Crystal; Symmetry; Case; Functional; Remark; Result
monoclinic VRh; P2/m; (001) surface plane, t_film = 13.0 Å; r2SCAN; -; specific surface energy 2.60 J/m2
GeBi2Se4; R3m; -; TASK; -; theoretical band gap E_g 0.58 eV
hexagonal TiIrGe; P6̄m2; (112̄0) surface plane, t_film = 10.6 Å; PBEsol; -; density of states N(E) averaged over approximately E_F ± 0.2 eV 0.932 states/eV per atom
tetragonal La₁₂AgAl₃; P4/mmm; Ge replacing Al (site 2 of 2), sublattice concentration 1/6; HISS; -; density of states N(E) averaged over approximately E_F ± 0.4 eV 0.966 states/eV per atom
rhombohedral SnGe₃; R3̄; (112̄0) surface plane, t_film = 15.5 Å; GAM; -; workfunction 4.35 eV
BaHg2Ga3; P6/mmm; -; optB88-vdW; -; theoretical band gap E_g 0.00 eV
tetragonal Hf₂Rh₂In; P4/mbm; (100) surface plane, t_film = 11.3 Å; r2SCAN; -; specific surface energy 1.82 J/m2
orthorhombic VAlF₅; Immm; (001) surface plane, t_film = 7.6 Å; HSEsol; doubtful: it includes the strain energy of another functional's geometry; specific surface energy 0.99 J/m2
Cd2GeAs4; Pnma; V substituting for Cd, 1 in 8; r2SCAN+D3(BJ); -; "total spin moment per cell 3 Bohr magnetons; maximum local spin moment 2.440 Bohr magnetons"
orthorhombic Mg₂HgS₃; Fdd2; -; HISS; -; "theoretical width of the largest electronic gap close to E_F 3.268 eV; theoretical energy separation between the highest filled and lowest empty states 3.268 eV"
cubic InSnBi; F4̄3m; -; rMS-RPBEl; doubtful; density of states N(E) averaged over approximately E_F ± 0.4 eV 0.299 states/eV per atom
cubic SrPbAl₂O₆; Fm3̄m; -; HSE06; -; theoretical band gap E_g 0.00 eV